{"formula": "uzonite (As4S5)", "xc": "an optimally tuned hybrid (PBE-based, with a spin-orbit correction)", "theoretical excess of the least direct gap over the band gap, by the optimally tuned hybrid [eV]": 0.27}
{"formula": "AlSi3AsSe6", "sg": "R3m", "xc": "r²SCAN+rVV10", "magnetic moment [μB per atom]": 0.00}
{"formula": "triclinic LiCa7Fe8Te8O48", "sg": "P1", "xc": "r²SCAN+U", "theoretical band gap [eV]": 0.41}
{"formula": "Zr3Mo2Si3C", "sg": "P63/mcm", "case": "(11-20) surface", "xc": "r2SCAN", "work function [eV]": 4.34}
{"formula": "monoclinic Y4O3(O2)3", "sg": "C2/m", "xc": "r²SCAN+rVV10", "volume [Å³ per atom]": 13.1}
{"formula": "α-Li2IrO3", "sg": "C2/m", "xc": "r2SCAN", "formation energy [eV per atom]": -1.56}
{"formula": "USi3", "sg": "Pm-3m", "xc": "PBEsol", "bulk modulus [GPa]": 146}
{"formula": "trigonal Ca2Tl3InN", "sg": "P3m1", "case": "(01-12) surface plane", "xc": "r²SCAN+rVV10", "surface energy [J/m²]": 0.61}